First-principles data

NaCl-type GaTe, Fe_Ga, 1/27 substitution / DFT (PBEsol) (remark: doubtful) / substitutional energy: -0.1 eV
ordered PdGe0.25Si0.75 (space group Pm), Sn_Si (site 3 of 3), 1/12 substitution / DFT (PBEsol) / substitutional energy: 0.4 eV
NSeTi3 (space group Cmcm), S_Se, 1/6 substitution / MS-PBEl (remark: doubtful: it includes the strain energy of another functional's geometry) / substitutional energy: -0.6 eV
Mg3SSe2 (space group Cc), Cl_S, 1/6 substitution / hybrid DFT (HSE06) (remark: doubtful: it includes the strain energy of another functional's geometry) / substitutional energy: 2.1 eV
Si2Ta2Ti (space group P4/mbm), Al_Si, 1/12 substitution / vdW-DF-cx (remark: doubtful: it includes the strain energy of another functional's geometry) / substitutional energy: 1.0 eV
AsPb3Zr5 (space group P6_3/mcm), Zn_As, 1/4 substitution / hybrid DFT (HSE06) / substitutional energy: 1.6 eV
AsS6Sb3 (space group P2_1/m), Br_S (site 3 of 6), 1/24 substitution / r2SCAN+D3(BJ)-ATM (remark: doubtful) / substitutional energy: -0.5 eV
Ba2PtPd3Ga4 (space group C222), Si substituting for Ga (site 2 of 3), 1 in 12 / DFT (LDA) (remark: doubtful: it includes the strain energy of another functional's geometry) / substitutional energy: 0.0 eV